[r²SCAN] trigonal Ta₂N (P3̄1m), H interstitial migration (remark: not checked against measurements; reaching this path from the most stable site may cost more): migration energy Em within the (001) plane excluding ZPE = 0.45 eV, zero-point-corrected activation energy for migration in the (001) plane = 0.54 eV
[PBEsol on rescaled r²SCAN geometries] tetragonal TiAl (P4/mmm), O interstitial migration (remark: not checked against measurements; run without spin, though r2SCAN would give the crystal moments; a lower path may have been missed; reaching this path from the most stable site may cost more): migration energy Em within the (001) plane excluding ZPE = 1.22 eV, diffusion barrier in the (001) plane with r2SCAN zero-point correction = 1.19 eV
[PBEsol on rescaled r²SCAN geometries] tetragonal TiAl₃ (I4/mmm), O interstitial migration (remark: not checked against measurements): migration energy Em within the (001) plane excluding ZPE = 0.37 eV, diffusion barrier in the (001) plane with r2SCAN zero-point correction = 0.37 eV
[RPBE on rescaled r²SCAN geometries] orthorhombic TiSi₂ (Fddd), H interstitial migration, cell axes in order of increasing length a, b, c (remark: not checked against measurements): migration energy Em within the (001) plane excluding ZPE = 0.38 eV, diffusion barrier in the (001) plane with r2SCAN zero-point correction = 0.36 eV
[r²SCAN] hexagonal TiB₂ (P6/mmm), O interstitial migration (remark: not checked against measurements): migration energy Em within the (001) plane excluding ZPE = 0.78 eV, zero-point-corrected activation energy for migration in the (001) plane = 0.75 eV